Calculated properties

At the BEEF-vdW level, H at an interstitial site in Tb₂MgPd₂ (P4/mbm) (remark: 4f moments left out) shows a binding energy for single-H insertion of 0.37 eV, an effective volume of one added hydrogen atom of -1.1 Å3 and a change in the cell's net magnetic moment due to a single hydrogen interstitial of 0.00 μB.
At the HSE06 level, Ba₁₇MnCr₁₂S₃₆ (P1) shows an enthalpy of formation of -1.68 eV/atom.